Calculated properties

When the formation of RhH(CH$_2$CHCH$_2$)(OH)(CO)$_2$ from Rh(CH$_2$CHCH$_2$)(CO)$_2$ and H$_2$O by gas-phase oxidative addition is calculated with ωB97X-D3(BJ) (remark: a species has a lower, rearranged form; the path may end in a higher isomer of the product), the d(O–H) of the broken bond in the product is 3.67 angstrom and the O-H Mayer BO (cleaved bond, product) is 0.06.
We ran rev-vdW-DF2 on the reaction WOCl4* → WCl4* + O* on Si-terminated tetragonal WSi2(112) precovered with 5.6 I per nm² (1.24 nm² cell) (remark: the layer has a lower arrangement that the search missed; the barrier may be too high, as the path starts above the reactants' lowest state; the surface itself rearranges; the layer rearranges into a higher form than its reference, and a lower one may exist; may include a further rebuilding of the surface) and found that its transition-state W–O bond length for the bond being broken is 3.05 angstrom, its ν‡ (magnitude of the imaginary frequency, fixed slab) is 20 cm⁻¹, its total net Bader charge of the adsorbed species in the TS geometry is -1.52 e and its ΔZPE‡ (forward) is 0.00 eV.
When one Br atom on free-standing monolayer 1H-MoS2 with O in place of one S of the upper face (where it lands from above) is calculated with HSE06-D3(BJ) on r2SCAN+rVV10 geometries, the total m$_{spin}$ is 1 μB and the calculated gap between the highest occupied and lowest unoccupied states at Γ for a sheet supercell of 81 atoms is 1.08 eV.
When ZrCp(NMe2)3 adsorbed on Ge(100)-(2×1), with one H on each dimer atom (intact molecule, surface coverage 0.78 nm^-2) is calculated with rev-vdW-DF2//r2SCAN+rVV10 (remark: not checked against measurements; at best metastable, as a reacted form is lower in r2SCAN+rVV10), the ΔE$_{ads}$ (negative means binding) is -0.61 eV.
We ran ωB97M-V/SMD//B3LYP-D4 on the aqueous cleavage of the Ge-O bond of Ge(GeH3)3-OGeH3 (a cluster model of germanium's native oxide) by HF (3 further explicit waters, etchant at 1 mol/L, associative path) (remark: this method missed its lab check; no saddle was found, so a constrained structure stands in for it) and found that its free energy of the Ge–F bond-forming transition state TS1 relative to the isolated reactants at 25 °C is 66.9 kJ/mol and its ΔG‡(TS2) with respect to the separated reactants for Ge–O bond scission at 25 °C is 17.4 kJ/mol.
We ran rev-vdW-DF2 on Fe_3 on clean GaN(10$\bar{1}$0) (lowest-energy isomer identified, without surface reaction) (remark: the same calculation in r2SCAN+rVV10 missed its lab check; a cluster changed between flat and heaped in this method) and found that its ΔE per atom relative to bulk metal is 1.54 eV and its E$_b$/n relative to isolated gas-phase atoms (positive = bound) is 3.49 eV.
We ran HISS on amorphous indium gallium zinc oxide (In:Ga:Zn = 3:2:1 in atomic ratio) with interstitial oxygen (at a site where it sits at charge 0 as a peroxide ion, one O bonded to In at 2.11, 2.34 and 2.56 Å, the other O to In at 2.17, 2.26 and 2.31 Å) (remark: a learned potential made the glass; not checked against measurements, and a related check on crystals missed; a single hole may be bound too weakly; one site in one model; a lower form exists; includes a lasting rearrangement of the glass) and found that its charge-state transition level (2-/1-) under the CBM is 1.67 eV and its charge-state transition level (2-/1-) referenced to the VBM is 1.77 eV.
When the surface step with line direction [010] on the (100) plane of platinum (Fm$\bar{3}$m) (non-reconstructed (701) vicinal slab, 1 ML step height, 13.7 Å terrace width) is calculated with RPBE on rescaled PBEsol geometries (remark: rough, as it depends on the slab's thickness; such dipoles came out smaller than the few measured ones), the electric dipole moment of one repeat length of step (positive for work function change ΔΦ < 0) is 0.166 D.
When an ordered monolayer of the aminosilane C10H17NSi (O-H* + R-SiMe2(NMe2) → O-SiMe2R* + HNMe2, R = phenyl) on hydroxylated rutile SnO2(110), with 4.7 terminal OH and 4.7 bridging OH per nm² (2.33 molecules per nm², 1 per cell) is calculated with rev-vdW-DF2 (remark: this kind of calculation missed its lab check; sensitive to the slab's thickness; such tilts were far too large), the tail tilt angle θ from the surface normal is 44 degrees.
We ran r²SCAN on a Ga atom (neighbours O at 1.95, 1.98, 2.07, 2.12 and 2.13 Å; H at 1.71 Å; nearest metal Ga at 2.69 Å; 1.71 Å from the defect) at an O vacancy holding two H (charge 0; as two H on metals; the missing O was bonded to 3 Ga; nearest metals Ga at 1.7 Å, Ga at 1.9 Å, Ga at 2.1 Å, Zn at 2.9 Å and Ga at 3.0 Å) in amorphous Ga-Zn mixed oxide with a molar Ga-to-Zn ratio of 5:1 (remark: such values missed their lab check; a learned potential made the glass) and found that its ⁷¹Ga C_Q is 17.9 MHz and its electric field gradient asymmetry parameter is 0.87.
We ran binary-encounter-Bethe (BEB) theory on G0W0 levels//ωB97X-D3(BJ) on gaseous Cu(acac) (name: (acetylacetonato)copper) (remark: not checked against measurements) and found that its peak total electron-impact ionisation cross-section is 19.8 Å² and its electron impact energy at maximum σ$_{ion}$ is 88 eV.
When a single Ir adatom on monolayer MoTe2 is calculated with transition-state theory on rev-vdW-DF2 (remark: the same calculation in r2SCAN+rVV10 missed its lab check on barriers; the prefactor is assumed, and may be tenfold off), the jump rate per path along the easiest diffusion direction at 25 °C is 2.3e-06 s⁻¹, the jump rate per path along the easiest diffusion direction at 100 °C is 0.015 s⁻¹, the jump rate per path along the easiest diffusion direction at 250 °C is 340 s⁻¹ and the jump rate per path along the easiest diffusion direction at 400 °C is 97000 s⁻¹.
When an O atom (neighbours Zn at 1.97 Å (which has 4 O), Zn at 2.05 Å (4 O), Zn at 2.07 Å (5 O), In at 2.10 Å (6 O)) in amorphous In-Zn oxide (In:Zn = 1:2) (defect-free, quenched sample 5, 1 eV broadening, energy scale calibrated to ZnO's measured peak) is calculated with r2SCAN with a full core hole (remark: such values missed their lab check; a learned potential made the glass), the O K-edge onset energy (σ = 0.25 Mb) is 532.17 eV, the intensity-weighted mean energy of the O K-edge absorption (528–548 eV) is 538.51 eV, the O K-edge NEXAFS peak position (1st of 3) is 534.1 eV, the energy position of oxygen K-edge XANES peak 2 of 3 is 537.0 eV and the O K-edge absorption peak energy (3rd of 3 peaks) is 547.0 eV.
We ran optB86b-vdW on two MoSSe layers sliding from AbA BcB to AbA CaC stacking, the top one Se-Mo-S and the bottom one S-Mo-Se from below (under 1 GPa of vertical compressive stress, atomic planes lettered upward, capitals mark anions) (remark: not checked against measurements; sensitive to the choice of valence shells) and found that its interlayer slip barrier is 20.88 meV per unit cell, its barrier height per unit area along the sliding path is 2.317 meV/Å² and its maximum interlayer shear stress is 628 MPa.
We ran HSE on a tantalum dopant on a gallium site (Ta$_{Ga}$) in luzonite AlAs$_4$Ga$_3$ (P$\bar{4}$3m) (ordered alloy) (remark: spin-orbit coupling matters here, and is left out; less sure for a partly filled d or f shell) and found that its charge-state transition level (0/1+) referenced to the VBM is 0.72 eV and its charge-state transition level (0/1+) under the CBM is 0.95 eV.
We ran PW6B95-D3(BJ)//ωB97X-D3(BJ) on the gas-phase abstraction Nb(CH3)3Cl2 + Cl → Nb(CH2)(CH3)2Cl2 + HCl (remark: the same calculation in ωB97M-V missed its lab check on activation energies) and found that its H(TS) − H(separated reactants) at 298 K on the doublet (S = 1/2) surface is -26.7 kJ/mol.
We ran LAK on r2SCAN geometries on a Ga atom (bonded to 4 O; 3.53 Å from the defect) at an O vacancy (charge +2; the missing O was bonded to 1 Ga and 3 Zn; nearest metals Zn at 2.3 Å, Zn at 2.4 Å, Zn at 2.6 Å, Ga at 3.0 Å and Zn at 3.4 Å) in amorphous In-Ga-Zn oxide (In:Ga:Zn = 2:1:3) (remark: such values missed their lab check; a learned potential made the glass) and found that its ⁷¹Ga C_Q is 6.1 MHz.
When a perovskite cell of 8 SrHfO$_3$ units with 6 of its hafnium atoms replaced by tin (single SQS, relaxed to zero stress) is calculated with LDA (remark: not checked against measurements), the formation energy relative to 0.25 perovskite SrHfO$_3$ + 0.75 perovskite SrSnO$_3$ is -27.2 meV per formula unit.
We ran HSE on the nitrogen–hafnium complex (N$_{O}$–Hf$_{In}$) in cubic indium oxide (ground-state structure at each charge state q) (remark: the pair may not be bound; the supercell may bias an open shell's anisotropy; a charge isn't stable at this strain; not checked against measurements) and found that its (+1/0) transition level above the valence band maximum under -2% biaxial (001) in-plane strain, for the lowest-energy orientation is 1.433 eV, its (+1/0) transition level above the valence band maximum under +2% biaxial (001) in-plane strain, for the lowest-energy orientation is 1.486 eV and its ε(+1/0) − E$_{VBM}$ for the lowest-energy orientation under [110] uniaxial stress at -1% strain is 1.448 eV.
We ran PW6B95-D3(BJ)//ωB97X-D3(BJ) on the reactant complex of the gas-phase abstraction MoHCp(CO)3 + Cl → MoCp(CO)3 + HCl (doublet) (remark: not checked against measurements) and found that its ΔH(298 K) relative to separated reactants is -105.9 kJ/mol.
We ran r²SCAN on Si dangling-bond defect of the Si_2O≡Si type near the interface of HfO$_2$ on Si(001) (0.6 Å into the Si from interface 2, the lower (001) face of Si against HfO2, total charge 0, reaction: among the atoms of Si• + HF, a step that breaks Hf-F and O-Hf and forms Si-F) (remark: one path at one site in one model; the reactants have a lower arrangement; not checked against measurements) and found that its initial-state energy, E$_{IS}$, with the lone neutral dangling bond and HF in the gas phase as the energy zero is -0.66 eV.
We ran HSE06//r2SCAN+rVV10 on hydroxylated m-ZrO$_2$ (001) surface, bridging OH density 7.5 nm⁻², following replacement of 7.5 OH nm⁻² by Cl (1.07 nm^2 surface supercell) and found that its E$_v$ of the slab's upper half relative to E$_{vac}$ is -8.35 eV and its conduction band edge of the slab's upper half on the absolute (vacuum) scale is -3.49 eV.
When the etch step Br2(g) → Br (on 1 N and 1 Si) + Br (on 1 Si) (Br2 breaking its Br-Br bond) on β-Si$_3$N$_4$(0001) surface without terminating groups (supercell cross-section 1.50 nm²) is calculated with rev-vdW-DF2//r2SCAN+rVV10 (remark: not checked against measurements; a lower path may exist; the surface is metastable, as it has a lower form), the E$_{act}$ (adsorbed reactants → TS) is 0.55 eV, the transition-state energy relative to the separated reactants is -0.91 eV and the E$_a$,rev is 0.81 eV.
When the reaction Si-Si + H2 → Si-H + H-Si of one molecule with one Si-Si bond in amorphous Si$_{40}$O$_{70}$ (SiOₓ, x = 1.75) (averaged over 2 representative bonds) is calculated with r2SCAN+rVV10 (remark: this method missed its lab check on reaction energies; the glass is a bond-switching model; many such bonds gave no path), the reaction energy ΔE referenced to the isolated molecule and the bare glass, negative if favorable is 0.28 eV.
We ran r2SCAN+rVV10 on AlMe2(OiPr) adsorbed on bare Cu2O(111) (intact molecule, surface coverage 0.81 nm^-2) (remark: at best metastable, as a reacted form is lower in r2SCAN+rVV10) and found that its net charge of the adsorbed species by Bader partitioning is 0.12 e and its change in vacuum level on adsorption is -0.14 eV.
When a Ge dangling bond (backed by two Ge and one O) with B in place of the Ge near the interface of HfO2 on Ge(001) (0.3 Å into the Ge from interface 2, the lower (001) face of Ge against HfO2) is calculated with TASK (remark: one site in one model; one charge is only metastable; the same calculation in HSE06 missed its lab check), the thermodynamic transition level ε(0/-1) relative to the Ge valence band maximum is 2.37 eV, the thermodynamic transition level ε(0/-2) relative to the Ge valence band maximum is 1.66 eV and the thermodynamic transition level ε(-1/-2) relative to the Ge valence band maximum is 0.95 eV.
We ran PBEsol on rescaled r2SCAN geometries on a bromine interstitial defect (Br$_{i}$) in tantalum nitride (P$\bar{6}$2m) (ground-state site, kick-out geometry with Br on the N site, Br neighbors: 5 Ta and 4 N, matrix N shifted off-lattice, Br source gas: Br$_2$) (remark: not checked against measurements; the small cell strains the interstitial, raising its energy) and found that its E$_{sol}$ (no ZPE) is 8.64 eV and its zero-point-corrected dissolution energy (zero-point term from r²SCAN) is 8.68 eV.
When the strontium–lanthanum complex (Sr$_{Hf}$–La$_{Zr}$) in HZO (Pc) (polar orthorhombic phase, alternating Hf/Zr (001) layers, charge state -1) is calculated with r²SCAN, the mean Bader charge on 3 O atoms at 4.1 Å from the defect centre is -1.33 e.
When a single W adatom at an A step (with a square microfacet) of Mg(0001) is calculated with r2SCAN+rVV10 (remark: the adatom is metastable, as it's lower once it enters or rearranges the surface), the minimum Mg distance at the step's foot is 2.80 angstrom and the magnitude of the Hirshfeld-partitioned spin moment at the step foot is 3.80 μB.
When Zn migration by the vacancy mechanism in Ni2Al3 (P-3m1) (on Ni's site, paired with a vacancy of Ni) is calculated with RPBE on r2SCAN geometries (remark: the same calculation in r2SCAN missed its lab check; an upper bound), the diffusion activation energy at constant vacancy concentration is 2.51 eV.
When the Ni(CH$_2$CHCH)* ⟶ Ni* + CH$_2$CHCH* dissociation on the Al-terminated (100) facet of NiAl is calculated with optB88-vdW//rev-vdW-DF2 (remark: this method puts whole depositions too far uphill), the energy of reaction with all species adsorbed separately is -0.15 eV.
When the recoil ejection of OSiF3 from the surface of α-cristobalite SiO2(101) with 4.9 F per nm², then modified (O replaced by 2 F: 3.7 per nm²) (COM kick to OSiF$_3$ along the outward normal, 1 O-Si bond to slab, group's O at depth 2.54 Å from topmost atom, A$_{cell}$ = 1.63 nm², T = 0 K) is calculated with r2SCAN+rVV10 on r2SCAN geometries (remark: not checked against measurements), the energy required to fully detach neutral OSiF$_3$ without re-optimisation of either fragment is 6.71 eV.